## MgMo3S4 in P-1
r2SCAN shifted to the HSE06 gap results
RI (long-wavelength limit): 3.49
ion-clamped dielectric constant: 12.2
589 nm refractive index: 4.40
double refraction at long wavelengths: 0.181
589 nm birefringence: 0.611
photon energy at which the direct absorption coefficient reaches 1 μm⁻¹: 2.08 eV

## AlCa4Si3 in Pmm2, no. 25
r2SCAN results
mean Ca Bader volume: 15.4 Å3
mean Al Bader volume: 29.6 Å3
mean Si Bader volume: 35.9 Å3

## CaScZn17 in R3m, no. 160
r2SCAN results
unscreened Drude plasma energy: 4.10 eV
minimum Drude plasma frequency over polarization directions: 3.85 eV
ħω of the lowest plasmon: 12.20 eV
plasmonic figure of merit −ε′/ε″ at 633 nm: 0.01
solar absorptivity of the opaque material: 32 %
luminous transmittance of a 10 nm thick film: 13 %

## C7H11MnN5O7 in P-1, no. 2
r2SCAN+rVV10 shifted to the HSE06 gap results
589 nm refractive index along an indicatrix axis inclined at 40° to a: 1.50
index of refraction at 589 nm for light polarized 45° from the c-axis: 1.71
RI (λ = 589 nm, close to the ac-plane normal): 1.80

## EuReH9 in Cmcm
r2SCAN shifted to the HSE06 gap results
n (E ∥ a, λ = 589 nm): 2.13
refractive index along the b axis at 589 nm: 2.12
real part of the refractive index for E ∥ c at 589 nm: 2.25

## Fe4Ni3Pd in Pmma
r2SCAN results
average Fe Bader charge: 0.38 e
average Ni Bader charge: -0.28 e
average Pd Bader charge: -0.70 e

## Cd2F9NaRb3 in P-3m1, no. 164
r2SCAN results
μ_0M_s: 0.047 T
spin polarisation P(EF): -100 %

## Cl6IrK in F-43m, no. 216
r2SCAN+rVV10 results
main component Vzz of the EFG tensor at K: 0.00 ×10²¹ V/m²
main component Vzz of the EFG tensor at Ir: 0.00 ×10²¹ V/m²
main component Vzz of the EFG tensor at Cl: 21.6 ×10²¹ V/m²
chlorine electric field gradient (EFG) asymmetry parameter: 0.08
magnitude of the Cl quadrupole coupling constant: 42.7 MHz
highest NQR transition frequency for Cl: 21.4 MHz

## C22H32NiO4P2S4 in P-1, no. 2
r2SCAN+rVV10 results
mean Ni Bader volume: 13.1 Å3
mean H Bader volume: 6.7 Å3
mean C Bader volume: 10.0 Å3
mean P Bader volume: 6.7 Å3
mean O Bader volume: 13.9 Å3
mean S Bader volume: 30.4 Å3

## Cl5FrK4 in Immm, no. 71
r2SCAN+rVV10 results
minimum K–Cl interatomic distance: 3.07 Å
minimum Fr–Cl interatomic distance: 3.26 Å

## Ba2LaO6U in R-3, no. 148
HSE06 results
calculated band gap: 3.95 eV

## Hf7N8 in P-1
r2SCAN results
mean Hf Bader volume: 10.9 Å3
mean N Bader volume: 13.3 Å3

## NdNiSi2 in Cmcm
r2SCAN results
maximum ρλ over the transport axes: 22.0 ×10⁻¹⁶ Ω m²

## Al4GeLa2Pd3 in P-4m2, no. 115
r2SCAN results
formation enthalpy: -0.82 eV atom⁻¹

## AsSi5Y8 in I-4, no. 82
r2SCAN results
optical reflectivity R at 450 nm: 38 %
optical reflectivity R at 550 nm: 44 %
optical reflectivity R at 633 nm: 46 %
optical reflectivity R at 650 nm: 47 %

## Ba3InS6Tb in R-3c, no. 167
r2SCAN+rVV10 results
cell volume per atom: 26.5 Å³/atom

## Bi2F8Fe in C2/m, no. 12
r2SCAN+U results
formation enthalpy: -2.58 eV atom⁻¹

## AlAu2NiO6 in C2/c, no. 15
r2SCAN+U results
G-modulus: 71.8 GPa
elastic modulus: 188 GPa
Poisson's ratio ν: 0.31
crystallographic density Dx: 8.68 g/cm^3
bulk modulus (K): 151 GPa
Ranganathan–Ostoja-Starzewski anisotropy index: 2.4

## Rh4Pt4Sb in I4/mmm
r2SCAN results
calculated band gap including spin-orbit coupling: 0.00 eV

## CoCrIrV in Pmmm, no. 47
r2SCAN results
normalized volume derivative of the magnetic moment, (V/M)(dM/dV): 1.68
bulk modulus (K): 200 GPa

## Ca2FO12P3Sr3 in P1, no. 1
r2SCAN + SOC results
band gap Eg including spin-orbit coupling (r2SCAN): 6.18 eV

## Fe3Ti5 in P4/mmm, no. 123
r2SCAN results
μ_0M_s: 0.043 T
spin polarisation P(EF): -9 %

## Ag2CuF4 in Cmmm, no. 65
r2SCAN+U results
formation enthalpy: -1.37 eV atom⁻¹

## Eu2H5Ir in I4mm, no. 107
r2SCAN results
effective valence band density of states (300 K): 4.8e+21 cm^-3
energy offset ΔE to the next same-spin valence band: 0.00 eV
depth of the opposite-spin valence-band top below the VBM: 0.54 eV

## InLi2S4Sb in P2/m, no. 10
r2SCAN results
conduction-band effective mass at 10° from [10−1]: 0.42 mₑ
electron effective mass along the b axis: 0.50 mₑ
conduction-band effective mass at 10° from [101]: 0.68 mₑ

## Bi3La3Y2 in P63/mcm, no. 193
r2SCAN+rVV10 results
normalized volume derivative of the magnetic moment, (V/M)(dM/dV): 4.34
bulk modulus (K): 53.4 GPa

## AsCu2NiO6 in C2/c, no. 15
r2SCAN+U results
K0: 139 GPa

## Ga12PtTb4 in Im-3m, no. 229
r2SCAN results
main component Vzz of the EFG tensor at Pt: 0.00 ×10²¹ V/m²

## AgIn2NaS4 in I-4, no. 82
r2SCAN+rVV10 results
electron effective mass mn* (density of states): 0.21 mₑ
effective density of states in the conduction band at room temperature: 2.4e+18 cm^-3
energy separation between the two lowest conduction bands: 1.80 eV
hole effective mass: 1.4 mₑ
density of states effective mass of holes: 1.4 mₑ
effective valence band density of states (300 K): 4.2e+19 cm^-3

## AuCuIn2Te4 in I-42m, no. 121
HSE06 results
calculated minimum vertical gap between the valence and conduction bands: 0.45 eV
calculated band gap including spin-orbit coupling: 0.22 eV
calculated lowest direct energy gap with spin–orbit effects: 0.22 eV

## CuGa2Hf in Cmcm, no. 63
r2SCAN results
absorption cross section per particle volume (C_abs/V) for a small sphere immersed in water, 400 to 700 nm: 11 μm²/μm³
absorption cross section per particle volume (C_abs/V) for a small sphere immersed in water, 700 to 1350 nm: 5.4 μm²/μm³

## AlBaCu2Ga2 in Cmcm, no. 63
r2SCAN results
spectral extent of optical hyperbolicity: 0.00 eV
average interband ε₂ between 800 and 2500 nm: 30